single W adatom on the Ta(110) surface whose outermost layer is one-quarter Ag
functional: PBEsol
remark: not checked against measurements; the added element's arrangement is assumed
lowest hopping diffusion barrier: 1.318 eV
exchange diffusion barrier with a surface atom: 0.733 eV

polar Pca2_1 ZrO2(001) slab between the (110) faces of two molybdenum electrodes shorted together, 8 cation planes thick, bcc Mo strained to fit the film, abrupt single-domain model, polarization counted from cubic fluorite, with 1/2 N added for each outermost cation at its top interface, polarized away from the top interface
functional: r²SCAN+rVV10
remark: not checked against measurements; includes any change in the interface's reconstruction
nitridation energy of the stoichiometric interface (relative to N2 at 0 K, uncorrected): -2.05 eV per N added

hydroxylated α-Al2O3(1-102), with 4.1 terminal OH and 4.1 bridging OH per nm², after replacing 5.8 OH per nm² by F, 1.22 nm² cell
functional: HSE06//r²SCAN+rVV10
remark: a rebuilt layer, which a real surface needn't reach; the starting surface has a lower form
ΔV_vac relative to the unmodified surface, referenced to the bulk-like potential in the slab interior: 1.05 eV

SiHCl3 adsorbed on Si-terminated NbSi2(10-12) precovered with 16.3 F per nm², surface cell area 1.53 nm²
functional: rev-vdW-DF2
remark: the surface itself rearranges; the layer has a lower arrangement that the search missed; may include a further rebuilding of the surface
maximum Cl-Si bond length within the adsorbate: 2.05 angstrom
intramolecular Si–H bond length of the adsorbed species: 1.48 angstrom

aqueous cleavage of the Si-N bond of Si(SiH3)3-NHSiH3 (a cluster model of silicon-rich nitride) by F⁻, 3 added explicit waters, c(etchant) = 1 mol/L, along the associative path
functional: LC-ωPBE-D3(BJ)/SMD//B3LYP-D4
remark: this method missed its lab check; the vibrations don't confirm a saddle
ΔG(TS3, Si–N cleavage) vs. separated reactants at 25 °C: 82.9 kJ/mol

zinc-blende BP (space group F-43m), Sr on B's site, with the pure elements as reservoirs
functional: rev-vdW-DF2 with HSE06 band edges
remark: not converged with the cell's size; not checked against measurements
E_form (E_F at midgap): 7.26 eV
favored charge state for the Fermi level at the gap center: 0.00 e

GaN(10-10) slab with each top Ga terminated by a single NH2 and each top N by a single H, C atom (in C2H3O2, which has no bond to the surface; bonded to 2 O and C) of reacted acetic acid (split into C2H3O2 (with no bond to the surface) and H (on N)), at a coverage of 1.01/nm²
functional: PBEsol ΔSCF on r²SCAN+rVV10 geometries
remark: not checked against measurements; other products may be lower
ΔBE(C 1s) vs. C bonded to 2 O and C in AcOH(g): -3.21 eV

an O dangling bond (backed by three Hf) with Cl in place of the O near the interface of amorphous HfO2 on monolayer WS2, 1.5 Å into the amorphous HfO2 from interface 2
functional: HSE06+D3(BJ)
remark: one site in one model
net spin magnetic moment in charge state 0: 0.00 μ_B
distance from the Cl atom to its nearest bonded neighbor, Hf, in the 0 charge state: 2.577 angstrom
IAO charge on the chlorine atom (q = 0): -0.32 e

Si30B8O72 glass (a borosilicate with cation ratio B:Si = 4:15), one H2O molecule, at one cell's bottleneck, in a ring of 6 Si, 4 B and 10 O atoms, centred 1.55 Å from the nearest atom of the undisturbed glass, closest contact H to O 1.86 Å
functional: transition-state theory on r²SCAN+rVV10
remark: not checked against measurements; the glass is a bond-switching model; may hold only below about 10^5 Pa; a lower path may be missing; uncertain by an order of magnitude or more; a real film may be far more permeable
decimal logarithm of the permeability P (mol m⁻¹ s⁻¹ Pa⁻¹) of that simulation cell in the dilute-gas limit at 25 °C: -17.9

an intermediate of the gas-phase ligand exchange WO2Cl2 + BBr3 → WO2BrCl + BBr2Cl, singlet, whose only reacting bonds are the old W-Cl and the new W-Br, off the path
functional: ωB97X-D3(BJ)
B-Cl bond distance (bond that forms during the reaction): 3.41 angstrom
Mayer bond order of the B–Cl bond formed in the reaction: 0.00

4H-SiC(0001) with one OH on every top-layer Si atom, ordered monolayer of the silanetriol C11H27NO3Si (O-H* + R-Si(OH)3 → O-Si(OH)2R* + H2O, R = 11-aminoundecyl)
functional: r²SCAN+rVV10 on rev-vdW-DF2 geometries
remark: not checked against measurements; on the hexagonally stacked one of this polytype's two terraces; the silanes aren't cross-linked; a small difference, which magnifies errors
reaction energy per additional molecule as coverage goes from 3.49 to 4.07 nm⁻² (negative if favourable): -1.8 eV
reaction energy per additional molecule as coverage goes from 4.07 to 4.88 nm⁻² (negative if favourable): 1.8 eV

zirconium(IV) silicate (space group I41/amd, no. 141), La on the Zr site (La_Zr), charge +1, spin 1, about C1 symmetry, nucleus: O with 1 Si at 1.60 Å, 1 Zr at 2.14 Å and 1 La at 2.44 Å, 2.43 Å from the atom with the most spin
functional: DD-PBE0 on HSE06 geometries
remark: the defect's images may have set the spin's place
¹⁷O Fermi contact term: -2.54 MHz
A_dip(¹⁷O) (A∥ = A_iso + 2A_dip): -7.23 MHz
¹⁷O quadrupolar coupling constant C_Q: 3.45 MHz
Voronoi atomic spin population ρ: 0.079 electrons

B1 magnesium monoxide, complex of Na on the Mg site and a Mg monovacancy (Na_Mg–V_Mg), charge 0, spin 3/2, about Cs symmetry, nucleus: Mg with 6 O at 2.00 to 2.22 Å, 4.7 Å from the atom with the most spin
functional: HSE06
remark: the isotropic part lacks core polarization
A_iso(²⁵Mg): 1.94 MHz
²⁵Mg axial hyperfine parameter b (A∥ = a + 2b): -0.28 MHz

bare InAs(110), gain peak (mostly the umbrella of CH3 bonded to N) in the infrared difference spectrum (after less before, reacting groups only, field normal to the surface, 20 cm-1 line width) of the step SiMe3(NMe2) → SiMe3* + NMe2*, 1.6 nm² cell
functional: r²SCAN+rVV10
remark: the product may have lower forms
harmonic normal-mode frequency: 1439 cm-1

trimolybdenum silicide (space group Pm-3n, no. 223), Cd on the Mo site (Cd_Mo)
functional: optB86b-vdW on r²SCAN geometries
remark: not checked against measurements
dissolution energy of Cd with elemental bulk Cd and Mo as reference states: 3.30 eV

Al2O3/GaN(0001), Al atom (bonded to 4 O at 1.73 to 1.82 Å; 4.1 Å from the defect's centre; 4.6 Å into the amorphous Al2O3 from the interface at the Ga face (0001) of GaN) at interstitial H (charge -1; 3.3 Å into the amorphous Al2O3 from the interface at the Ga face (0001) of GaN) in a stack
functional: HSE06 ΔSCF
remark: atoms' shifts narrowly missed their lab check; one small model of the interface; the glass has partly ordered; includes a wider rearrangement of the stack; the frozen core made Al's shifts 12% off in test molecules
Al 2p core-electron binding energy shift (ΔCEBE), zeroed at the interior average of the amorphous Al2O3 film without the defect: -0.19 eV

Co on the W site at the coincidence interface between tetragonal WSi2(110) and Ti-terminated TiN(111), substitutional at the W site under greatest compression, 0.71 nm² per solute, 4:9 supercell matching, rotation 0.2°, in-plane strain in TiN of 1.2% and 0.4%
functional: r2SCAN
remark: not checked against measurements; an idealized interface, with no sites tried inside the TiN
segregation energy from substitutional solution in the WSi2 bulk (negative when the solute is bound): -0.14 eV

amorphous In-Ga-Zn oxide (In:Ga:Zn = 1:4:1), In atom (bonded to 5 O and 1 H; to 6 O without the defect; 2.30 Å from the defect) at an O vacancy holding one H (charge +1; as H on metal; the missing O was bonded to 1 In, 2 Ga and 1 Zn; nearest metals Ga at 1.8 Å, In at 2.3 Å, Ga at 2.8 Å, Zn at 2.9 Å and Zn at 3.2 Å)
functional: HSE06 on r²SCAN geometries
remark: such values missed their lab check, which had only other elements; a learned potential made the glass
C_Q(¹¹⁵In): -339 MHz

aluminium trifluoride, lattice Al atom given an initial recoil energy, α-AlF3, 6 F neighbours, 176-atom supercell at 0 K, PKA direction [-0.28 1 -0.72 -0.28], 24° from the closest bond direction, impact parameter 0.8 Å with the F atom 1.6 Å ahead, single trajectory at E_PKA = 74 eV
functional: r²SCAN molecular dynamics
kinetic energy of the primary knock-on atom at 404.85 fs: 0.43 eV

five-coordinate site of GaF3(01-12), reaction Ga(CF3COO)3* → Ga vacancy + Ga(CF3COO)3(g) at a top Ga atom (originally bonded to 5 F), 2.01 nm² surface cell
functional: HSE06-D3(BJ)//r²SCAN+rVV10
remark: not checked against measurements; a state may be metastable
E_des(etch product): 3.83 eV

Ta-site Bi in amorphous TaC, mean across local environments, one per site
functional: r2SCAN
remark: not checked against measurements; a learned potential made the glass; some hops don't start from their lowest state; only 2 sites gave a value; sites were chosen for an easy hop of the host's atom
activation barrier for a jump into an adjacent vacant Ta site: 0.83 eV

one Ga atom on suspended single-layer 1H-MoSe2 containing one Mo vacancy, as adsorbed
functional: r²SCAN+rVV10
remark: this method missed its lab check
normal distance to the central plane of the 2D layer: 0.00 angstrom

tantalum diboride (space group P6/mmm, no. 191), carbon trapped by the tantalum vacancy
functional: r2SCAN
remark: not checked against measurements; the real crystal is probably full of vacancies, unlike this ideal one
log10 of the vacancy-to-host-atom ratio at which half of the carbon is trapped at 100 °C: -14.4
log10 of the vacancy-to-host-atom ratio at which half of the carbon is trapped at 400 °C: -8.5
log10 of the vacancy-to-host-atom ratio at which half of the carbon is trapped at 800 °C: -5.7

amorphous In-Zn-O with In:Zn = 1:2, O atom (of a hydroxyl; neighbours Zn at 2.07 Å (which has 4 O), In at 2.17 Å (5 O), Zn at 2.21 Å (4 O); H at 0.974 Å; 0.97 Å from the defect) at an O vacancy holding two H (charge +2; as one H on metal and a hydroxyl; the missing O was bonded to 2 In and 2 Zn; nearest metals In at 2.1 Å, Zn at 2.1 Å, Zn at 2.4 Å, In at 2.8 Å and Zn at 3.0 Å)
functional: HSE06 ΔSCF on r²SCAN geometries
remark: a learned potential made the glass; without the cell's charged background, about 0.2 eV higher per unit of positive charge
XPS chemical shift ΔE_b of the O 1s level relative to its mean in the defect-free film: 1.86 eV